Computed values

Compound & Symmetry & System & Method & Remark & Result \\
\hline
ordered Hf0.5Zr0.5N & P-6m2, #187 & ε_[0001] = +2.4%, uniaxial & r²SCAN & doubtful & mean Fermi velocity 5.664 10⁵ m/s \\
Ag & Im-3m & - & DFT-LDA & - & mean Fermi velocity 13.62 10⁵ m/s \\
Ga3Al & I4/mmm & at 16 GPa & DFT-LDA & doubtful & mean Fermi velocity 15.44 10⁵ m/s \\
Mo2CoNi & Pmmm, #47 & - & GGA-PBEsol & doubtful & mean Fermi velocity 3.217 10⁵ m/s \\
CuInAsCl & R3m, #160 & - & DFT-LDA & doubtful & mean Fermi velocity 4.615 10⁵ m/s \\
L10 NiCu & P4/mmm, #123 & under biaxial strain of +4.5% in the (100) plane & r²SCAN & - & mean Fermi velocity 3.051 10⁵ m/s; energy relative to the unstrained cell 43.59 meV/atom; mean in-plane stress, positive in tension 13.38 GPa \\
L12 PdPt3 & - & applied [110]–[001] shear of +2.4% & GGA-PBE & doubtful & mean Fermi velocity 2.773 10⁵ m/s \\
hcp Co & - & input structure in space group P-3m1 & GGA-PBE & doubtful & mean Fermi velocity 3.358 10⁵ m/s \\